r²SCAN predicts that Ga2CuAsSe2 in I-4m2 has a magnetic moment per atom of 0.00 μB/atom. revTPSS gives ReWTa2 in Fm-3m a formation energy from the elements of -0.28 eV per atom. r2SCAN+rVV10 gives ScTe3 in Cmcm a V/N of 28.0 Å³ per atom. r²SCAN predicts that RuNb2Ta3(201) in C2/m has a work function of 4.03 eV. r²SCAN gives In4Ba3O9(10-14) in R32 a surface energy σ of 1.04 J m-2. r2SCAN+U+rVV10 gives serpentine Ni3Ge2O9H4 in P31m a V/N of 10.2 Å³ per atom. PBE0 gives Zr15O32Te in P1 a V/N of 11.8 Å³ per atom. r2SCAN+rVV10 gives AlMg2AgS4(120) in Pmn21 a surface energy σ of 0.67 J m-2.